Computed values

polar orthorhombic (Pca21) ZrO2 with Y on 12.5% of the cation sites and Mo on 6.25% of the cation sites, stress-free, one quasi-random Zr26Y4Mo2O64 cell by HSE06 → mean static permittivity (at fixed strain) 27.0, static permittivity along the long axis a (at fixed strain) 20.9, static permittivity along b (at fixed strain) 29.0, static permittivity along the polar axis c (at fixed strain) 31.2
monoclinic P21/c HfO2 with 3.12% cation-site Sr doping and 1.56% of O sites vacant for charge compensation, clamped to the polar phase's (111) plane at +3% biaxial strain, in its own lowest orientation, one quasi-random Hf31SrO63 cell by PBEsol (remark: not checked against measurements) → mean static permittivity (at fixed strain) 19.5, static permittivity normal to the film (at fixed strain, with its long axis at about 55° to the film's normal, its twofold axis at about 55° to the film's normal and the normal within its obtuse angle) 20.0, mean optical permittivity 5.02, lowest principal static permittivity (at fixed strain) 15.9, middle principal static permittivity (at fixed strain) 20.5, highest principal static permittivity (at fixed strain) 22.0